| Formula | Space group | Case | Method | Substitutional energy [eV] |
|---|---|---|---|---|
| Ba2Ti13O22 (barium titanium oxide) | Cmce, #64 | S atom occupying an O lattice site (site 5 of 7), substituted fraction x = 1/44 | r2SCAN+D3(BJ)-ATM | 4.4 |